Calculated properties

bare Ru(0001), RuO4 adsorbed on a full inhibitor layer of 1-hexyne (bound by BuCCH → C6H9* + ½ H2; 6.3 per nm²), less one molecule per cell,, 1.57 nm² cell; r2SCAN+rVV10 (remark: it binds more strongly between the inhibitors; the adsorbed precursor is ionized, so this holds only at about one per cell); shortest distance from the molecule's Ru to an inhibitor's H 3.14 Å; z-position of the precursor Ru relative to the top heavy atom of the undisturbed layer 1.9 Å; Q_Bader(adsorbate) -0.43 e
bare Cu(111), reaction [C4H9S]* + SiH2(NEt2)2 → NEt2* + [C4H9S]SiH2(NEt2) (SiH2(NEt2)2 = bis(diethylamino)silane) at a full inhibitor layer of butanethiol (bound by BuSH → C4H9S* + ½ H2; 6.1 per nm²), less one molecule per cell,, 1.48 nm² cell, gas at 10 Pa; transition-state theory on r2SCAN+rVV10 (remark: not checked against measurements; from a constrained structure, not a true saddle; the final products' energy is unknown; with estimated vibrations); common logarithm of the net per-site reaction rate in s⁻¹ at 150 °C, competition from other reactions ignored -38.8; common logarithm of the net per-site reaction rate in s⁻¹ at 250 °C, competition from other reactions ignored -31.9; common logarithm of the net per-site reaction rate in s⁻¹ at 350 °C, competition from other reactions ignored -27.2
amorphous HfO2 with 6.7×10¹⁴ OH/cm², reaction C5H10F3OSi* + H* → C5H11F3OSi at a full inhibitor layer of (dimethylamino)dimethyl(3,3,3-trifluoropropyl)silane (bound by SiMe2(C2H4CF3)(NMe2) + H* → SiC5H10F3* + C2H7N; 1.7 per nm²), 1.19 nm² cell; HSE06-D3(BJ)//r2SCAN+rVV10 (remark: r2SCAN+rVV10 missed its lab check on layers' densities and losses; one patch of a glass that a learned potential made); activation energy Ea 0.78 eV; reaction energy excluding product desorption 0.71 eV; E_rxn, separated final state 2.33 eV; energy required to desorb the gaseous product 1.62 eV
O-covered TiN(111) (1 ML O in the sites the next N layer would occupy), 1/3 of the O carrying H, reaction O-H* + Hf(NMe2)4 → O-Hf(NMe2)3* + HNMe2 (Hf(NMe2)4 = tetrakis(dimethylamido)hafnium) at a full inhibitor layer of 3-hexyne (bound by hexyne + H* → C6H11*; 3.1 per nm²), 1.62 nm² cell; optB88-vdW//r2SCAN+rVV10 (remark: not checked against measurements; from a constrained structure, not a true saddle); TS energy relative to separated reactants 4.99 eV; activation energy from the adsorbed state 5.89 eV
bare tungsten(110), H2 adsorbed on a full inhibitor layer of C6H6 (bound by C6H6 → C6H5* + ½ H2; 2.7 per nm²), 1.48 nm² cell; r2SCAN+rVV10; adsorption-induced change in cell dipole moment, positive with the positive end outward 0.00 e Å; adsorption-induced change in work function, ΔW 0.00 eV; shift in the adsorption energy due to zero-point vibrations 0.06 eV; molar entropy of adsorption (harmonic) at 250 °C and 1 bar -77 J/(mol K)
low-cristobalite SiO2(101) carrying 4.9 single (non-geminal) silanols per nm², reaction O-H* + HfCp(NMe2)3 → O-Hf(NMe2)3* + CpH (with further changes of bonds; HfCp(NMe2)3 = (cyclopentadienyl)tris(dimethylamido)hafnium), 1.63 nm² cell; HSE06-D3(BJ)//r2SCAN+rVV10 (remark: not checked against measurements; other bonds change too; the gaseous product is hardly bound there); reaction energy with the products still adsorbed, referenced to the separated reactants -1.52 eV
wurtzite CoO(0001) with 5.7 bridging OH per nm² (a model of cobalt's native oxide), reaction Ru(tmm)(CO)3 → C7H5O3Ru* + H* (by C-H scission, and then H2O leaves to the gas; Ru(tmm)(CO)3 = tricarbonyl(trimethylenemethane)ruthenium) at a full inhibitor layer of aniline (bound by aniline + OH* → C6H6N* + H2O; 3.6 per nm²), less one molecule per cell,, 1.40 nm² cell, gas at 10 Pa; transition-state theory on r2SCAN+rVV10 (remark: not checked against measurements; an unconfirmed saddle; other bonds change too; with estimated vibrations); base-10 logarithm of the reverse rate coefficient in s⁻¹ at 250 °C 12.5
amorphous Al2O3 with 7.2×10¹⁴ OH/cm², reaction O-H* + AsH3 → O-AsH2* + H2 (with that O pulled off the surface in the product's settled form, so that the unit has no bond to the surface), 1.11 nm² cell; optB88-vdW//r2SCAN+rVV10 (remark: not checked against measurements; a product has no bond to the surface, and might desorb; includes a surface proton's move; one patch of a glass that a learned potential made; the slab has a lower form); reaction energy with the products still adsorbed, referenced to the separated reactants 0.15 eV; ΔE_rxn (separated reactants → separated products) 0.29 eV; ΔE, separated reactants → separated products, annealed surface -0.07 eV; energy required to desorb the gaseous product 0.14 eV
Si(100)-(2×1), with one Cl on each dimer atom, reaction MoCl5 → MoCl4* + Cl* (opening one of the surface's Si-Si bonds), 1.18 nm² cell, gas at 10 Pa; transition-state theory on HSE06-D3(BJ)//r2SCAN+rVV10 (remark: r2SCAN+rVV10 missed its lab check on sticking probabilities; a spin crossing wasn't calculated; an upper limit; with estimated vibrations); log10 of the rate constant from the adsorbed state in s⁻¹ at 250 °C -2.5
bare Mo(110), reaction Mo(CO)6 → Mo(CO)5* + CO* at a full inhibitor layer of octylphosphonic acid (bound by OctPO3H2 → PC8H18O3* + ½ H2; 5.9 per nm²), 1.54 nm² cell; optB88-vdW//r2SCAN+rVV10 (remark: not checked against measurements; from a constrained structure, not a true saddle; the inhibitors move aside, over an unknown barrier); TS energy relative to separated reactants 13.73 eV; activation energy from the adsorbed state 14.22 eV; TS energy on the inhibited surface relative to that on the uninhibited surface, each at its best site 18.04 eV
β-Si3N4(0001) with 6.0 OH and 6.0 NH per nm², carrying the product of O-H* + MoCp2H2 → O-MoH(C5H5)2* + H2, reaction MoH(C5H5)2* + H2 → MoH2(C5H5)* + CpH, 1.50 nm² cell, gas at 10 Pa; transition-state theory on ωB97M-V//r2SCAN+rVV10 (remark: not checked against measurements; the slab has a lower form; with estimated vibrations); common logarithm of the net per-site reaction rate in s⁻¹ at 150 °C, competition from other reactions ignored -28.5; common logarithm of the net per-site reaction rate in s⁻¹ at 250 °C, competition from other reactions ignored -22.6; common logarithm of the net per-site reaction rate in s⁻¹ at 350 °C, competition from other reactions ignored -18.6; common logarithm of the net per-site reaction rate in s⁻¹ at 450 °C, competition from other reactions ignored -15.7